r2SCAN predicts that Mg$_2$Cd$_3$S$_4$Se (space group Imm2, orthorhombic) (+0.75% biaxial strain parallel to (001)) has a volume of 25.0 Å³/atom.
CHGNet 0.3.0 (machine-learned potential) predicts that CaYIrRh3 (space group R3m) (+3.6% shear strain between [0001] and [1-100]) has an energy relative to the unstrained cell of 2.900 meV/atom and a shear stress of 1.423 GPa.
PBEsol predicts that Nb5Fe (space group Cmmm) (on the lattice of V5Fe) has a lowest optical phonon at the zone centre (negative if imaginary) of 219.7 cm⁻¹.
r2SCAN gives VRh2 (space group Cmcm) a density of 10.55 g/cm³, a mean distance to the nearest neighbour of 2.617 Å, a lattice constant a of 2.734 Å, a lattice constant b of 13.73 Å, a lattice constant c of 4.308 Å and a mean distance from the V site to its 12 nearest neighbours of 2.669 Å.